HSE06 hybrid DFT run on InZnAsSe (R3m, #160) finished: theoretical least direct gap = 0.95 eV, density = 5.32 g/cm³, energy above competing phases = 46 meV/atom
r2SCAN meta-GGA run on Ti3Rh5 (Pbam) finished: spin polarisation of the current, negative for the minority spin = 0.00 %, lowest plasma frequency of any direction = 2.91 eV, highest plasma frequency of any direction = 3.26 eV, resistivity times mean free path = 19.0 10⁻¹⁶ Ω m², resistivity times mean free path, along the best axis = 16.5 10⁻¹⁶ Ω m², resistivity times mean free path, along the worst axis = 22.5 10⁻¹⁶ Ω m²
HSE06 hybrid DFT run on MgDyCsTe3 (Cmcm, #63) (remark: 4f levels left out) finished: theoretical band gap = 2.36 eV
r2SCAN+rVV10 run on InNaO2 (R-3m, #166) finished: formation energy = -1.93 eV/atom
HSE06+D3 run on Zn2GeTe4 (I-4, #82) finished: theoretical band gap = 0.87 eV
r2SCAN meta-GGA run on Cs2GeSe3 (C2/m) finished: volume = 38.8 Å³/atom
r2SCAN0 run on Sc15Mg8BiO32 (R-3m, #166) finished: theoretical band gap = 5.13 eV
r2SCAN meta-GGA run on Nb10Ge7 (21-30) (P-31m, #162) (remark: perhaps lowered by a distortion) finished: surface energy = 1.97 J/m2